At the rev-vdW-DF2 level, the band of the Hf-Cl stretch of Cl bonded to Hf (one mode per cell) at the reacting site before the step O-HfCl2(OH)* + H2O → O-HfCl(OH)2* + HCl (earlier: HfCl4 binds at O-H and loses Cl as HCl, then H2O replaces the grafted group's Cl with OH, releasing HCl) on OH-terminated α-cristobalite SiO2(101) with 4.9 single Si-OH groups per nm² (1.6 nm² per periodic cell) shows a mean length of the stretching bonds of 2.344 Å.
At the rev-vdW-DF2 level, the band of the Si-N stretch of NH2 bonded to Si (mixed with the motion of the slab's own bonds; rock of NH2 bonded to Si; 7 modes per cell) at the reacting site after the step N-MoF5* + NH3 → N-MoF4(NH2)* + HF (earlier: MoF6 binds at N-H and loses F as HF; one surface proton had also moved) on β-Si3N4(0001) with 6.0 NH2 and 6.0 NH per nm² (1.5 nm² cell) (remark: the product may have lower forms) shows a mean length of the stretching bonds of 1.723 Å.
According to rev-vdW-DF2, the band of the Mo-Cl stretch of Cl bonded to Mo (one mode per cell) at the reacting site after the step MoCl5 → MoCl4* + Cl* on m-HfO2(-111) surface without adsorbates (1.3 nm² per periodic cell) (remark: the product may have lower forms) has a mean length of the stretching bonds of 2.258 Å.
At the PBEsol level, the band of the antisymmetric C-H stretch of CH3 bonded to Pt (2 modes per cell) at the reacting site after the step Pt(MeCp)Me3 → Pt(MeCp)Me2* + Me* on bare Mo(110) (1.1 nm² cell) (remark: other bonds also changed, which the equation doesn't show; the product may have lower forms) shows a mean length of the stretching bonds of 1.104 Å.
According to r2SCAN+rVV10, the band of the symmetric Co-O stretch of O bonded to two Co and Mo (one mode per cell) at the reacting site after the step MoO2Cl2 → MoO2Cl* + Cl* on clean Co(0001) (0.8 nm² per periodic cell) (remark: the product may have lower forms) has a mean length of the stretching bonds of 2.058 Å, a Cartesian force constant between the bond's two atoms (along the bond) of 2.8 eV/Å² and a share of the named motion in the band of 68 %.
At the r2SCAN+rVV10 level, the band of the symmetric Ru-N stretch of N bonded to C and three Ru (mixed with the motion of the slab's own bonds; one mode per cell) at the reacting site after the step NMe2* → NMe* + CH3* (earlier: NMe2 is adsorbed alone) on clean Ru(0001) (1.0 nm² per periodic cell) (remark: the product may have lower forms) shows a mean length of the stretching bonds of 2.011 Å, a Cartesian force constant between the bond's two atoms (along the bond) of 9.7 eV/Å² and a share of the named motion in the band of 53 %.
At the r2SCAN+rVV10 level, the band of the antisymmetric N-C stretch of CH3 bonded to N (mixed with the rock of CH3 bonded to N; the higher in wavenumber of 2 such; one mode per cell) at the reacting site before the step NMe2* + H* → HNMe2 (earlier: HNMe2 dissociates at a bond to H) on clean Ir(111) (1.0 nm² per periodic cell) shows a mean length of the stretching bonds of 1.470 Å, a Cartesian force constant between the bond's two atoms (along the bond) of 17.5 eV/Å² and a share of the named motion in the band of 57 %.
At the r2SCAN+rVV10 level, the band of the antisymmetric Hf-N stretch of N bonded to two C and Hf (mixed with the rock of CH3 bonded to N; symmetric N-C stretch of CH3 bonded to N; one mode per cell) at the reacting site after the step O-H* + Hf(NMe2)4 → O-Hf(NMe2)3* + HNMe2 on Ge(100)-(2×1):H,OH (one of each per dimer, OH at the same end of every dimer in a row) (1.3 nm² per periodic cell) (remark: the product may have lower forms) shows a mean length of the stretching bonds of 2.019 Å, a Cartesian force constant between the bond's two atoms (along the bond) of 19.6 eV/Å² and a share of the named motion in the band of 50 %.